Computed values

compound; system; functional; remark; reduction of the lattice thermal conductivity at 300 K [%]; added thermal resistivity at 300 K [m K/kW]
4H-SiC; substitutional sodium on the silicon site (Na_Si), 4H, Si(k) site, q = -3, defect concentration 1×10²⁰ cm⁻³, free-carrier scattering neglected, directionally averaged; PBEsol (partly with r2SCAN force constants) + T-matrix and Boltzmann transport; "the same calculation in r2SCAN missed its lab check on dopants that give free carriers; the defect's scattering is probably a little low; from a small supercell, whose images affect the defect strongly"; 50; 2.4